DFT results

With r2SCAN, we obtain for Cu1 Mg2 Zr1 in #139 a near-Fermi-level density of states (DOS, window half-width ≈ 0.2 eV) of 0.449 states/eV per atom.
Experiment gives Mn3 Si1 (DO3, Fm-3m) an ordered moment of 0.19 μB (for Mn, A,C site). Calculations on Mn3 Si1 in #223 with HISS yield a near-Fermi-level density of states (DOS, window half-width ≈ 0.2 eV) of 0.326 states/eV per atom, a near-E_F spin polarization of 30.42 % and a maximum site-projected spin moment of 4.208 μ_B.
With r2SCAN, we obtain for Fe5 Pd4 Ru1 in #65 a near-Fermi-level density of states (DOS, window half-width ≈ 0.2 eV) of 0.784 states/eV per atom, a near-E_F spin polarization of -31.93 % and a maximum site-projected spin moment of 3.168 μ_B.
Calculations on Ag1 Ge2 Ti1 in #129 with HSE03 yield a near-Fermi-level density of states (DOS, window half-width ≈ 0.2 eV) of 0.465 states/eV per atom.